DFT results

Compound  Space group  Case  Functional  Remark  Result
titanium telluride (TiTe2)  P63mc, #186  Bi_Te (site 1 of 2), on 1 of 16 sublattice sites  rVV10  -  mean density of states in a window of roughly ±0.4 eV centred on EF 0.586 states/eV per atom
alpha-FeSi2  -  Ca_Fe, on 1 of 8 sublattice sites  BEEF-vdW  -  mean density of states in a window of roughly ±0.4 eV centred on EF 0.459 states/eV per atom; spin polarisation of the electronic states near the Fermi level 21.83 %; M_tot per cell 2.761 Bohr magnetons; largest single-site spin moment (m_max) 0.635 Bohr magnetons
Sr5Au4Ge  P4/mmm  -  r²SCAN+D3(BJ)  -  mean density of states in a window of roughly ±0.4 eV centred on EF 0.538 states/eV per atom
niobium chromium silicide (Nb2Cr3Si)  P63/mmc, #194  neutral V_Cr, cell size N_atoms = 36  DFT-HSE06  -  mean density of states in a window of roughly ±0.4 eV centred on EF 0.463 states/eV per atom
SnPd7P2Te2  I4/mmm, #139  Sb_Te, on 1 of 4 sublattice sites  DFT-PBEsol  doubtful: the average over energy may be far from the value at the Fermi level itself, and can even change the other way  mean density of states in a window of roughly ±0.4 eV centred on EF 0.379 states/eV per atom
La3GaO  C2/m  neutral La vacancy (15-fold site), 30-atom cell  DFT-r2SCAN  -  mean density of states in a window of roughly ±0.4 eV centred on EF 0.840 states/eV per atom
Y-Pd-Ga compound Y2PdGa  Fm-3m, #225  neutral Pd_Ga, cell size N_atoms = 32  DFT-PBEsol  -  mean density of states in a window of roughly ±0.4 eV centred on EF 0.649 states/eV per atom
barium calcium bismuth fluoride (Ba2Ca4Bi3F2)  I4/mmm, #139  neutral V_Bi (8-fold site), cell size N_atoms = 33  r²SCAN+SOC  -  mean density of states in a window of roughly ±0.4 eV centred on EF 0.588 states/eV per atom